First-principles data

Cd3 Se7 Zn4 (space group #146), copper substitutional on cadmium, substituted fraction x = 1/6 by DFT-LDA (remark: doubtful: the moment doesn't fit the electron count, so bands are partly filled on this k-mesh) → net spin magnetic moment per cell 0.734 μB, highest spin moment of any atom 0.192 μB
Na6 O1 Te2 (space group #164), neutral copper at an interstitial site, supercell size: 27 atoms by GGA-PBEsol → net spin magnetic moment per cell 0.926 μB, highest spin moment of any atom 0.015 μB
Br1 F4 Li1 (space group #82), sulfur substitutional on bromine, with 25% sulfur by GGA-PBEsol → net spin magnetic moment per cell 1 μB, highest spin moment of any atom 0.337 μB
hexagonal perovskite BaNiO3, vanadium substitutional on nickel, substituted fraction x = 1/6 by PBEsol+U → net spin magnetic moment per cell 1.002 μB, highest spin moment of any atom 0.615 μB
Ba1 K2 S4 Th1 (space group #10), chlorine substitutional on sulfur (next to 2 Ba, 3 K and 1 Th), substituted fraction x = 1/16 by r²SCAN+D4 (remark: doubtful: the moment doesn't fit the electron count, so bands are partly filled on this k-mesh) → net spin magnetic moment per cell 0.667 μB, highest spin moment of any atom 0.054 μB
tetragonal SrHfO3 (space group #140), tantalum substitutional on strontium, substituted fraction x = 1/8 by mBJ → net spin magnetic moment per cell 3 μB, highest spin moment of any atom 2.033 μB
akimotoite (MgSiO3), chromium substitutional on magnesium, substituted fraction x = 1/8 by r²SCAN → net spin magnetic moment per cell 4 μB, highest spin moment of any atom 3.337 μB
α-K3NiO2, neutral nickel-site vacancy, supercell size: 24 atoms by GGA-PBEsol → net spin magnetic moment per cell 4 μB, highest spin moment of any atom 0.933 μB
Ir1 O7 Sc3 (space group #20), neutral scandium interstitial, supercell size: 44 atoms by HSE (remark: not the ground state) → net spin magnetic moment per cell 5 μB, highest spin moment of any atom 0.826 μB
NaLiSiH6 (space group P312), neutral Li vacancy, 72-atom cell by GGA-PBEsol → net spin magnetic moment per cell 1 μB, highest spin moment of any atom 0.056 μB
FePd2O6, Co substituting for Pd in a sheet, 1 in 8 by HISS → net spin magnetic moment per cell 9 μB, highest spin moment of any atom 3.069 μB
K1 Li2 Sb1 Se4 (space group #121), bismuth substitutional on selenium, substituted fraction x = 1/16 by HSE (remark: doubtful) → net spin magnetic moment per cell 0.000 μB, highest spin moment of any atom 0.000 μB
cubic SnTe, molybdenum substitutional on tin, substituted fraction x = 1/16 by GGA-PBEsol (remark: doubtful: the moment doesn't fit the electron count, so bands are partly filled on this k-mesh) → net spin magnetic moment per cell 3.265 μB, highest spin moment of any atom 2.259 μB
Ni2 O7 P1 V1 (space group #8), neutral oxygen-site vacancy (site 1 of 5), supercell size: 33 atoms by GGA-PBEsol → net spin magnetic moment per cell 10 μB, highest spin moment of any atom 1.493 μB
Hf1 Sr2 Te4 (space group #55), neutral tellurium-site vacancy (5-fold site), supercell size: 28 atoms by vdW-DF2 (remark: doubtful: the moment doesn't fit the electron count, so bands are partly filled on this k-mesh) → net spin magnetic moment per cell 0.847 μB, highest spin moment of any atom 0.052 μB
Bi1 F1 Se2 Sr1, germanium substitutional on bismuth in a sheet, substituted fraction x = 1/4 by optPBE-vdW (remark: doubtful) → net spin magnetic moment per cell 0.122 μB, highest spin moment of any atom 0.026 μB
C2 O4 Sn1 (space group #15), phosphorus substitutional on carbon, substituted fraction x = 1/12 by rVV10 → net spin magnetic moment per cell 1 μB, highest spin moment of any atom 0.113 μB
Cd2 S6 Se1 Zn5 (space group #160), neutral zinc-site vacancy (site 2 of 5), supercell size: 42 atoms by r²SCAN (remark: doubtful: the moment doesn't fit the electron count, so bands are partly filled on this k-mesh) → net spin magnetic moment per cell 1.237 μB, highest spin moment of any atom 0.245 μB
Al4 O11 Y4 (space group #6), neutral aluminum interstitial, supercell size: 38 atoms by GGA-PBEsol → net spin magnetic moment per cell 1 μB, highest spin moment of any atom 0.068 μB
C2 Cu1 N3 (space group #63), platinum substitutional on copper, substituted fraction x = 1/6 by rev-vdW-DF2 (remark: doubtful: the moment doesn't fit the electron count, so bands are partly filled on this k-mesh) → net spin magnetic moment per cell 0.875 μB, highest spin moment of any atom 0.343 μB
Li2 Mg1 O4 Ti1 (space group #119), neutral lithium interstitial, supercell size: 40 atoms by r²SCAN (remark: doubtful) → net spin magnetic moment per cell 0.111 μB, highest spin moment of any atom 0.023 μB
tetragonal Zn2TiO4, cobalt substitutional on zinc (6-fold site), substituted fraction x = 1/8 by r²SCAN+rVV10 → net spin magnetic moment per cell 3 μB, highest spin moment of any atom 2.616 μB
Cl3 H1 Mn1 (space group #2), neutral chlorine-site vacancy (site 1 of 3), supercell size: 30 atoms by TASK (remark: not the ground state) → net spin magnetic moment per cell 29 μB, highest spin moment of any atom 4.629 μB
Se3 Te1 Zn4 (space group #38), neutral zinc-site vacancy (next to 3 Se and 1 Te), supercell size: 32 atoms by r²SCAN (remark: doubtful: the moment doesn't fit the electron count, so bands are partly filled on this k-mesh) → net spin magnetic moment per cell 1.115 μB, highest spin moment of any atom 0.255 μB
Au1 Li5 O4 (space group #12), phosphorus substitutional on oxygen, substituted fraction x = 1/16 by GGA-PBEsol → net spin magnetic moment per cell 1 μB, highest spin moment of any atom 0.372 μB
Al4 B1 Ga3 N8 (space group #8), neutral aluminum-site vacancy (site 2 of 3), supercell size: 32 atoms by GGA-PBEsol → net spin magnetic moment per cell 1 μB, highest spin moment of any atom 0.390 μB
Co1 Sc1 (space group #221), tungsten substitutional on scandium, substituted fraction x = 1/16 by GGA-PBEsol (remark: doubtful: the moment doesn't fit the electron count, so bands are partly filled on this k-mesh) → net spin magnetic moment per cell 3.559 μB, highest spin moment of any atom 0.371 μB
Cs1 Hg1 Na1 S2 (space group #67), indium substitutional on mercury, substituted fraction x = 1/6 by MS0 → net spin magnetic moment per cell 1 μB, highest spin moment of any atom 0.250 μB
Mn1 Se1 (space group #38), antimony substitutional on selenium (5-fold site), substituted fraction x = 1/12 by r²SCAN → net spin magnetic moment per cell 1 μB, highest spin moment of any atom 4.366 μB
Pb2 Se1 Te1 (space group #141), neutral selenium-on-lead antisite defect, supercell size: 32 atoms by DFT-LDA (remark: doubtful: the moment doesn't fit the electron count, so bands are partly filled on this k-mesh) → net spin magnetic moment per cell 1 μB, highest spin moment of any atom 0.418 μB
BaTiV2O8 (space group C2/m), neutral V-on-Ti antisite, 48-atom cell by r²SCAN+D3(BJ) → net spin magnetic moment per cell 1 μB, highest spin moment of any atom 0.798 μB
Ca8AuBi5 (space group I-4), neutral Ca-on-Bi antisite (site 2 of 2), 28-atom cell by HSE12s → net spin magnetic moment per cell 1 μB, highest spin moment of any atom 0.075 μB